Calculated properties

Task: estimate the PBE+D3(BJ) result for As1 Br1 Cd2 (space group No. 160) (remark: doubtful: the cell is unstable against strain in DFT).
Answer: elastic constant C11 47.52 GPa, elastic constant C12 53.02 GPa, elastic constant C13 12.44 GPa, elastic constant C33 33.45 GPa and elastic constant C44 3.89 GPa

Q: What does SevenNet-0 (machine-learned potential) give for As1 Hg1 Na1 (space group No. 129) (remark: doubtful: it relaxed to a cell whose proportions differ from the given one's by over 8%)?
A: The elastic constant C11 is 21.91 GPa, the elastic constant C12 is 23.80 GPa, the elastic constant C13 is 24.35 GPa, the elastic constant C33 is 41.21 GPa and the elastic constant C44 is 7.17 GPa.

Task: estimate the DFT (PBE) result for Ag2 Al1 Ga1 O4 (space group No. 164) (remark: doubtful).
Answer: elastic constant C11 246.9 GPa, elastic constant C12 81.81 GPa, elastic constant C33 411.7 GPa and hole mass (harmonic mean over directions) 3.970 m_e

Task: estimate the SevenNet-0 (machine-learned potential) result for Co3 Fe2 Pt3 (space group No. 166).
Answer: elastic constant C11 317.3 GPa, elastic constant C12 230.6 GPa, elastic constant C13 149.9 GPa, elastic constant C33 397.9 GPa and elastic constant C44 20.31 GPa

Task: estimate the SevenNet-l3i5 (machine-learned potential) result for B2 TaRu (remark: doubtful: the cell is unstable against strain in DFT).
Answer: elastic constant C11 251.4 GPa, elastic constant C12 260.6 GPa and elastic constant C44 73.86 GPa

Q: What does MACE-MPA-0+D3(BJ) (machine-learned potential) give for Li3AuO2 (space group R-3c)?
A: The elastic constant C11 is 84.46 GPa, the elastic constant C12 is 50.92 GPa, the elastic constant C13 is 41.00 GPa, the elastic constant C33 is 319.9 GPa and the elastic constant C44 is -32.39 GPa.

Q: What does PET-OMat-S (machine-learned potential) give for B1 N2 Sc1 (space group No. 187) (remark: doubtful: the cell is unstable against strain in DFT)?
A: The elastic constant C11 is -5077 GPa, the elastic constant C12 is 5518 GPa, the elastic constant C13 is 105.2 GPa, the elastic constant C33 is 241.7 GPa and the elastic constant C44 is 102.2 GPa.

Task: estimate the PET-OMat-S (machine-learned potential) result for Al4 C2 Si1 (space group No. 160).
Answer: elastic constant C11 177.7 GPa, elastic constant C12 104.4 GPa, elastic constant C13 54.16 GPa, elastic constant C33 165.3 GPa and elastic constant C44 -16.44 GPa